[HSE06 on r2SCAN+rVV10 geometries] vacuum-separated Hf0.5Zr0.5O2 (101) slab containing 6 cation planes and constructed from the non-centrosymmetric orthorhombic structure (space group Pca2_1), polar axis c, Hf and Zr in alternate planes, bare (remark: not checked against measurements; the k-mesh can miss a band edge): electron affinity χ of the positively poled surface, referenced to the bulk conduction band minimum = 1.61 eV, E_ea relative to the bulk conduction-band edge (negatively polarised face) = 2.58 eV
[r2SCAN+rVV10] m-HfO2 (011) slab in vacuum (P21/c, 8 cation layers), 1×2 cell, bare (remark: not checked against measurements; the k-mesh can miss a band edge): E_ea relative to the bulk conduction-band edge (mean of both sides) = 1.81 eV
[r2SCAN+rVV10] m-ZrO2 (111) slab in vacuum (P21/c, 5 cation layers), with 4 × (O replaced by NH) on each face per 49 Å² cell (remark: not checked against measurements; sensitive to the arrangement of H; the k-mesh can miss a band edge): E_ea relative to the bulk conduction-band edge (mean of both sides) = 1.45 eV